DFT results

the reaction cyclo[C(O)CCHCHCHCH]* + O* → cyclo[C(O)CCCHCHCH]* + OH* on Ir(100) / RPBE//rev-vdW-DF2 (remark: not checked against measurements) / reaction energy with each species adsorbed separately -0.22 eV
the reaction SiH3Cl* → SiH2Cl* + H* on Ni/Si-terminated NiSi(111) precovered with 1.9 dmap per nm², 1.54 nm² cell, dmap: 1-dimethylamino-2-propoxide / RPBE//rev-vdW-DF2 (remark: not checked against measurements; the layer rearranges into a lower form than its reference; the layer has a lower arrangement that the search missed) / reaction energy with each species adsorbed separately -1.10 eV
reaction Al(C2H5)2(acac)* → Al(C2H5)(acac)* + C2H5* on Al/Cu-terminated η2-CuAl(001) (axes b < c < a), acac: acetylacetonate / optB88-vdW//rev-vdW-DF2 (remark: this method puts whole depositions too far uphill) / reaction energy with each species adsorbed separately -0.60 eV
the reaction CH3CH2OH* → CH2CH2OH* + H* on Rh(111) precovered with 3.0 CH2CHCH2 per nm², 1.01 nm² cell / optB88-vdW//rev-vdW-DF2 (remark: not checked against measurements) / reaction energy with each species adsorbed separately 0.34 eV
reaction Hf(N(CH3)2)(NH2)(Cp)* → Hf(N(CH3)2)Cp(NH)* + H* on Hf/N-terminated HfN(100) / rev-vdW-DF2 (remark: this method puts whole depositions too far uphill) / reaction energy with each species adsorbed separately -0.53 eV
reaction MoO(acac)2* → MoO(acac)* + acac* on Mo(111), acac: acetylacetonate / optB88-vdW//rev-vdW-DF2 (remark: this method puts whole depositions too far uphill) / reaction energy with each species adsorbed separately -0.46 eV
amorphous Hf2Si2O5N2, reaction Hf-O + HCl → Hf-Cl + H-O of one molecule with one Hf-O bond, at one 1.97 Å bond picked as typical, with the attacked Hf bonded to 4 O and 2 N, and the leaving O to 2 Hf at an angle of 132° to the bond / r2SCAN on r2SCAN+rVV10 geometries (remark: the same calculation in r2SCAN+rVV10 missed its lab check on reaction energies; a learned potential made the glass; other bonds change too; the search is unsure in glasses with a metal; the molecule falls apart with no barrier; the attacked bond doesn't fully break) / E(product) − E(empty glass) − E(free molecule) 0.73 eV
the reaction Ti(CH3)2(NH3)Cp2* → Ti(CH3)2Cp2* + NH3* on N/Ti-terminated TiN(100) / optB88-vdW//rev-vdW-DF2 (remark: this method puts whole depositions too far uphill) / reaction energy with each species adsorbed separately -0.76 eV
θ-phase TaN(0001) with one monolayer of NH occupying the lattice sites of the next N layer, reaction N-H* + MoO2Cl2 → N-MoO2Cl* + HCl (first ligand exchange), 0.89 nm² surface cell / rev-vdW-DF2//r2SCAN+rVV10 (remark: not checked against measurements; its electronic state is in doubt) / reaction energy from separated reactants to separated products -0.78 eV
clean, fully strained Si$_{0.75}$Ge$_{0.25}$(001)-2×1, lattice-matched in plane to Si (strain −1.0%), reaction N (adatom) + Si (top layer) → N (top layer) + Si (adatom) (an adatom's exchange into the top layer), 2.36 nm² surface cell / rev-vdW-DF2//r2SCAN+rVV10 (remark: not checked against measurements; one random arrangement of the alloy) / reaction energy ΔE 0.48 eV / ΔE$_r$ (product at best site found) 0.29 eV
the reaction Al(CH3)2* → Al(CH3)* + CH3* on Al/Rh-terminated RhAl(110) precovered with 8.9 C per nm², 1.01 nm² cell / RPBE//rev-vdW-DF2 (remark: this method puts whole depositions too far uphill; the surface itself rearranges; the layer rearranges into a lower form than its reference; the layer has a lower arrangement that the search missed; may include a further rebuilding of the surface; the layer is metastable) / reaction energy with each species adsorbed separately -0.69 eV
BPSG oxide with atomic ratios B/Si = 3/14 and P/Si = 2/14 (simulation cell Si$_{28}$B$_6$P$_4$O$_{75}$), reaction B-O + H2S → B-SH + H-O of one molecule with one B-O bond, for cleavage of an individual 1.37 Å B–O bond chosen for a low-lying transition state, target B bearing 3 O, departing O shared by 1 B and 1 Si, bridging angle 127° / rev-vdW-DF2 on r2SCAN+rVV10 geometries (remark: the same calculation in r2SCAN+rVV10 missed its lab check on reaction energies; the glass is a bond-switching model) / E(product) − E(empty glass) − E(free molecule) 0.46 eV
loss of chlorine from Al(CH$_3$CH(CH$_2$)CH$_3$)3Cl* to form Al(CH$_3$CH(CH$_2$)CH$_3$)3* and Cl* on aluminum-terminated RuAl(100) / RPBE//rev-vdW-DF2 (remark: this method puts whole depositions too far uphill) / reaction energy with each species adsorbed separately 0.17 eV
hydroxylated α-cristobalite SiO$_2$(101) with 4.9 single silanols per nm², reaction O-Sb(NMe2)2* + H2O → O-Sb(NMe2)(OH)* + HNMe2 (co-reactant's ligand exchange; following O-H* + Sb(NMe2)3 → O-Sb(NMe2)2* + HNMe2; the grafted Sb is bonded to one O of the surface), 1.63 nm² surface cell / ωB97M-V//r2SCAN+rVV10 (remark: not checked against measurements; other bonds change too) / reaction energy from separated reactants to separated products -0.25 eV / ΔE$_{rxn}$ from the separated reactants to the adsorbed products, prior to desorption -0.59 eV / desorption energy of the gaseous product 0.34 eV
formation of Mo(NH$_3$)P* and PF$_3$* from Mo(NH$_3$)P(PF$_3$)* on the Mo/N-terminated (001) facet of β-phase Mo$_2$N / RPBE//rev-vdW-DF2 (remark: this method puts whole depositions too far uphill) / reaction energy with each species adsorbed separately 0.05 eV
reaction Ni(Me-amd)2* → Ni(Me-amd)* + Me-amd* on Al-terminated Ni2Al3(10-11), Me-amd: N,N'-dimethylacetamidinate / optB88-vdW//rev-vdW-DF2 (remark: this method puts whole depositions too far uphill) / reaction energy with each species adsorbed separately -1.19 eV
otherwise clean Si(001)-(2×1) surface whose top layer is Ge, reaction SnH2* → SnH* + H* (decomposition of an adsorbed fragment; the group's H moves to a surface Ge atom that is two bonds from its site) bridging the two atoms of one dimer (Ge and Ge), 2.36 nm² supercell / rev-vdW-DF2//r2SCAN+rVV10 (remark: not checked against measurements) / ΔE -0.57 eV
O transfer from adsorbed MoOCl$_4$ to the Mo/Si-terminated tetragonal MoSi$_2$(110) surface to give MoCl$_4$* and O* / optB88-vdW//rev-vdW-DF2 (remark: this method puts whole depositions too far uphill) / reaction energy with each species adsorbed separately -0.80 eV
surface scission of the Co–CH$_3$CH(CH$_3$)NC(CH$_2$)NCH(CH$_3$)CH$_3$ bond, Co(CH$_3$CH(CH$_3$)NC(CH$_2$)NCH(CH$_3$)CH$_3$)* → Co* + CH$_3$CH(CH$_3$)NC(CH$_2$)NCH(CH$_3$)CH$_3$*, on CoSi$_2$(110) with mixed Co/Si termination / r2SCAN+rVV10//rev-vdW-DF2 (remark: this method puts whole depositions too far uphill) / reaction energy with each species adsorbed separately -0.56 eV
HfF$_4$(100), ligand transfer F* + BCl3 → Cl* + BFCl2, which hands Cl to a top Hf atom (originally bonded to 6 F; already with 2 Cl in place of as many F), 1.52 nm² surface cell / RPBE//r2SCAN+rVV10 (remark: not checked against measurements; other bonds change too) / reaction energy from the separated reactants to the separated products 0.72 eV / ΔE$_{rxn}$ (separated reactants → adsorbed products, before desorption) 0.97 eV / product desorption energy -0.25 eV
otherwise H-covered diamond(001)-2×1, reaction F* + H* → HF(g) (recombinative desorption) at the two atoms of one dimer (C-F and C-H), 1.01 nm² cell / ωB97M-V//r2SCAN+rVV10 (remark: not checked against measurements) / reaction energy with products at infinite separation 3.23 eV / reaction energy with products still adsorbed 2.85 eV / desorption energy of the gaseous product 0.38 eV
dimer-reconstructed Ge(100)-(2×1) surface with each dimer atom capped by one Br, etch step (*Ge)GeBr3 + F(g) → *Ge• + GeBr3F(g) (F• breaking the last Ge-Ge back bond; once the site has reacted with 2 Br2), 1.28 nm² surface cell / HSE06-D3(BJ)//r2SCAN+rVV10 with a ωB97M-V cluster correction (remark: not checked against measurements; includes the strain of a crowded layer; other bonds change too) / reaction energy from the separated reactants to the separated products -5.05 eV / ΔE$_{rxn}$ (separated reactants → adsorbed products, before desorption) -5.58 eV / product desorption energy 0.53 eV
surface reaction C$_2$H$_2$(ads) → 2 CH(ads) on Al/Co-terminated CoAl(110) with 4.4 CO per nm² coadsorbed, surface cell area 0.91 nm² / optB88-vdW//rev-vdW-DF2 (remark: not checked against measurements) / reaction energy with each species adsorbed separately 0.75 eV
transfer of the CH$_3$N(CH$_2$)CH$_2$CH(CH$_3$)O ligand from adsorbed Ni(CH$_3$N(CH$_2$)CH$_2$CH(CH$_3$)O) to the Ni(111) surface, giving Ni* and CH$_3$N(CH$_2$)CH$_2$CH(CH$_3$)O* / RPBE//rev-vdW-DF2 (remark: this method puts whole depositions too far uphill) / reaction energy with each species adsorbed separately 0.61 eV
clean InP(110) surface, etch step ClF3(g) → ClF2 (on 2 In) + F (on 1 P) (ClF3 breaking its Cl-F bond), 1.47 nm² surface cell / r2SCAN+rVV10 (remark: not checked against measurements) / reaction energy relative to the separated reactants -4.86 eV
reaction HI* → H* + I* on Ru(0001) precovered with 2.5 acac per nm², 1.59 nm² cell, acac: acetylacetonate / RPBE//rev-vdW-DF2 (remark: not checked against measurements; an adsorbed state may be short-lived; only a state on top of the layer, and a chemisorbed one may have been missed) / reaction energy with each species adsorbed separately -2.21 eV
SiCl$_2$I* → SiCl$_2$* + I* on Si-terminated HfSi(210) (b < c < a) / RPBE//rev-vdW-DF2 (remark: not checked against measurements) / reaction energy with each species adsorbed separately -0.14 eV
reaction Al(iPr-amd)(C2H5)* → Al(iPr-amd)* + C2H5* on Al/Cu-terminated θ-CuAl2(101), iPr-amd: N,N'-diisopropylacetamidinate / optB88-vdW//rev-vdW-DF2 (remark: this method puts whole depositions too far uphill) / reaction energy with each species adsorbed separately 0.38 eV
organosilicate glass (SiCOH) with 25% of its bridges as Si-CH$_2$-Si (Si$_{32}$C$_{16}$O$_{48}$H$_{32}$ model), reaction Si-O + H2S → Si-SH + H-O of one molecule with one Si-O bond, scission of a representative 1.63 Å bond, with 4 O around the attacked silicon and 2 Si subtending 144° at the leaving oxygen / r2SCAN on r2SCAN+rVV10 geometries (remark: the same calculation in r2SCAN+rVV10 missed its lab check on reaction energies; the glass is a bond-switching model) / E(product) − E(empty glass) − E(free molecule) 2.31 eV
dissociation of Si(CH$_3$)$_3$(OC(CH$_3$)(CHC(CH$_3$)(O)))* into Si(CH$_3$)$_2$(OC(CH$_3$)(CHC(CH$_3$)(O)))* and CH$_3$* on Cu(111) / rev-vdW-DF2 (remark: not checked against measurements) / reaction energy with each species adsorbed separately 0.60 eV
HI(a) → H(a) + I(a) dissociation step on the Si-terminated Mo$_5$Si$_3$(110) facet / optB88-vdW//rev-vdW-DF2 (remark: not checked against measurements) / reaction energy with each species adsorbed separately -2.03 eV
fluorinated wurtzite ZnO(0001) with 5.6 bridging F per nm², etch step *ZnF + *O + HF(g) + HF(g) → *ZnF-F + *O-H + HF(g), where F is shared with Zn and Zn (HF splitting its H-F bond over ZnF and O, with a second HF as the proton's relay), O–Zn = 1.95/2.01/2.04/2.05 Å for one O of the site before the step, 1.08 nm² supercell / r2SCAN+rVV10 (remark: not checked against measurements; the polar slab has an unscreened field) / reaction energy from separated reactants to separated products -1.02 eV